DFT results

Crystal  Symmetry  System  Theory  Remark  Result
GaN$_{2}$Y  P3m1  Ti at the Y position (Ti$_{\mathrm{Y}}$), site fraction 1/9  HSE06  -  calculated widest DOS gap near the Fermi level E$_{F}$ 1.871 eV; calculated energy gap between occupied and unoccupied states 0.000 eV
Al$_{2}$CGa  P6$_{3}$/mmc  -  r2SCAN  -  atomic volume 13.3 A^3/atom
(11$\bar{2}$0)-oriented Al$_{6}$Au$_{3}$Co surface  P3m1  4.2-Å-thick slab  r2SCAN  -  surface energy 1.22 J/m^2
(1 1 0)-oriented AlNaSe$_{2}$ surface  I$\bar{4}$2d  7.0-Å-thick slab  HSE06  -  average distance from each atom to its closest neighbor 2.457 Å; geometric slab thickness excluding atomic radii 5.550 Å; shortest nearest-neighbor distance 2.238 Å
(1 0 0)-oriented IO$_{4}$Tl surface  I4$_{1}$/a  8.8-Å-thick slab  PBEsol  -  CBM depth below vacuum 5.33 eV
Ni$_{5}$Ta  C2/m  -  EAM (force field)  -  bulk elastic modulus 201 GPa
Ag$_{2}$BrCl$_{3}$  Pm  nanosheet, 2-layer  HSE06+D3(BJ)  -  calculated band-gap energy 0.00 eV
Cu$_{3}$Sr$_{5}$  Fmmm  -  PBEsol  doubtful: it relaxed to a cell whose proportions differ from the given one's by over 8%  density of states within about 0.4 eV of the Fermi energy 0.680 states/eV per atom